DFT results

Q: What does rMS-RPBEl give for Rh<sub>2</sub>ZnZr (space group #225)?
A: The volume is 15.4 Å³ per atom.

Q: What does BEEF-vdW give for BN<sub>3</sub>Sc<sub>2</sub> (space group #12)?
A: The volume is 11.1 Å³ per atom.

Q: What does AM05 give for Ba2SrCdS4 (space group P2/m)?
A: The volume is 27.7 Å³ per atom.

Q: What does DFT (PBEsol) give for Ag<sub>4</sub>Au<sub>3</sub>CuSb<sub>4</sub> (space group #121)?
A: The volume is 20.1 Å³ per atom.